{"formula": "amorphous InGaZnO4", "case": "O atom (bonded to 1 In, 2 Ga and 1 Zn at 1.88 to 2.19 Å), defect-free, quenched sample 6", "xc": "r2SCAN with semicore states", "remark": "such values missed their lab check; a learned potential made the glass", "nuclear quadrupole coupling constant C_Q of ¹⁷O [MHz]": -2.27}